Calculated properties

According to GGA-PBEsol, the (0001) surface of corundum-type In2O3 (t_film = 7.3 Å) has a nearest-neighbor distance averaged over all atoms of 2.065 Å, a film thickness measured between the outermost atomic centers of 4.902 Å and a shortest interatomic distance d_min of 1.990 Å.
According to r2SCAN+D3(BJ), a 2D form of S1 Se1 W1 (C2/m) (number of layers: 2) has a nearest-neighbor distance averaged over all atoms of 2.443 Å, a thickness t measured between outermost atomic centres of 9.859 Å and an average spacing between neighboring layers of 6.431 Å.
According to GGA-PBE, the (100) surface of Ag1 Au5 (C2/m) (t_film = 14.3 Å) has a nearest-neighbor distance averaged over all atoms of 2.911 Å, a film thickness measured between the outermost atomic centers of 11.97 Å and a shortest interatomic distance d_min of 2.900 Å.
According to GGA-PBEsol, the (001) surface of B4 Fe2 Mo1 (Immm) (t_film = 6.3 Å) has a nearest-neighbor distance averaged over all atoms of 1.939 Å, a film thickness measured between the outermost atomic centers of 4.555 Å and a shortest interatomic distance d_min of 1.794 Å.
At the GGA-PBE level, the (110) surface of NbMn2Al (Fm-3m) (4.2 Å film) shows a nearest-neighbor distance averaged over all atoms of 2.466 Å, a film thickness measured between the outermost atomic centers of 2.501 Å and a shortest interatomic distance d_min of 2.436 Å.
According to GGA-PBE, a 2D form of Hf1 S3 Se1 Sn2 Te2 has a nearest-neighbor distance averaged over all atoms of 2.665 Å, a thickness t measured between outermost atomic centres of 3.788 Å, an a of 3.727 Å, a unit cell dimension b of 20.44 Å, a mean interatomic distance between sulfur and its 3 nearest neighbouring atoms of 2.610 Å and a mean interatomic distance between tellurium and its 3 nearest neighbouring atoms of 2.972 Å.
According to PBE+D3(BJ), a sheet of Hg2PBr (R3m) (2 layers) has a nearest-neighbor distance averaged over all atoms of 2.579 Å, a thickness t measured between outermost atomic centres of 11.40 Å and an average spacing between neighboring layers of 7.353 Å.
According to GGA-PBEsol, a slab model of the (100) surface of Ag1 Cd1 Li2 (film thickness ~11 Å, {110}-oriented with respect to the parent cubic axes, Cu in place of the outermost Ag) has a nearest-neighbor distance averaged over all atoms of 2.678 Å, a thickness t measured between outermost atomic centres of 9.092 Å and a distance from a substituted site to the nearest host atom in the film of 2.581 Å.